compound	symmetry	system	functional	remark	result
orthorhombic CsNa$_2$BO$_3$	No. 59	(1 0 0) slab, 11.7 Å film	HSE06@PBE	-	electron affinity (EA) 1.54 eV
orthorhombic Sn$_3$GeO$_8$	No. 71	neutral missing O atom ($\mathrm{V_{O}}$) (site 2 of 3), 24-atom cell	HSE06@PBE	-	calculated largest energy gap near the Fermi level 2.681 eV; calculated HOMO-LUMO gap 2.681 eV
hexagonal BiSbNi$_2$	No. 187	-	DFT (PBEsol)	-	average DOS within approximately ±0.4 eV of the Fermi level 0.589 states/eV per atom; ΔH$_{mix}$ relative to BiNi (P63/mmc) and SbNi (P63/mmc) 9.526 meV atom⁻¹
Sb$_2$SeS$_2$	-	two-dimensional crystal	PBE0@PBE	-	electron affinity (EA) 4.75 eV
orthorhombic HfZr$_2$TiO$_8$	No. 65	(0 1 0) slab, 10.3 Å film	DFT (r2SCAN)	-	VBM depth below vacuum 7.05 eV
trigonal WMoS$_3$Se	No. 156	neutral missing W atom ($\mathrm{V_{W}}$) (site 1 of 2), 36-atom cell	HSEsol	doubtful: the moment doesn't fit the electron count, so bands are partly filled on this k-mesh	calculated HOMO-LUMO gap 0.000 eV; total spin magnetic moment of the cell 0.667 μ_B; largest on-site spin moment 0.107 μ_B
rock-salt MgS	Fm-3m	(001) surface, 10.4 Å film	PW91	doubtful: it includes the strain energy of another functional's geometry	surface energy 0.39 J/m^2
monoclinic In$_2$GaAlSb$_4$	No. 8	(0 1 0) slab, 6.8 Å film	DFT (PBE)	-	surface energy 0.42 J/m^2